Simulation summary

diamond cubic Si [Fd-3m], Bi–Si complex (Bi_Si–Si_i), charge +1, atom: Bi with 4 Si at 2.62 to 2.66 Å, part of the defect by r²SCAN ΔSCF (remark: such values missed their lab check, which had only other elements; one k-point can split like atoms by about 0.3 eV; the frozen core may make Bi's shifts too large) → Bi 4f core-level binding energy shift relative to substitutional Bi on the Si site in charge state +1 -0.29 eV, initial-state Bi 4f binding-energy shift with respect to the Bi_Si defect with charge +1 -0.17 eV, final-state contribution to the Bi 4f core-level shift relative to Bi on the Si site in charge state +1 -0.12 eV
amorphous indium zinc oxide with an atomic In:Zn ratio of 1:3, O atom (bonded to 1 In and 3 Zn; to 1 In and 2 Zn without the defect; 2.52 Å from the defect) at interstitial H (charge -1; as H on metal; nearest metals Zn at 1.7 Å, Zn at 1.7 Å, Zn at 2.6 Å, In at 3.0 Å and Zn at 3.1 Å) by r2SCAN (remark: such values missed their lab check; a learned potential made the glass; usually not the lowest form at this charge; includes a lasting rearrangement of the glass) → ¹⁷O quadrupole coupling C_Q (eQV_zz/h) -3.97 MHz, ηQ 0.61
TiSi [Pnma], Ti interstitial (Ti_i), Ti-Ti split interstitial on the Ti site, lowest-energy configuration found by r²SCAN + dilute-defect thermodynamics with r²SCAN vibrations (remark: not checked against measurements; uses lower magnetic states in which it wasn't relaxed) → log10 ceq (per lattice site) at 400 °C, stoichiometric composition -42.2, lg cd at thermal equilibrium, 400 °C, +0.2 at.% Si off stoichiometry, cd per lattice site -53.4, lg cd at thermal equilibrium, 400 °C, +0.2 at.% Ti off stoichiometry, cd per lattice site -31.7
hexagonal GaN, Cr at the Ga position (CrGa), charge state 0, total spin 3/2, approximate point group C1 by DD-PBE0 on HSE06 geometries → spin population summed over all Cr atoms 2.79 electrons, spin population summed over all Ga atoms 0.10 electrons, spin population summed over all N atoms 0.10 electrons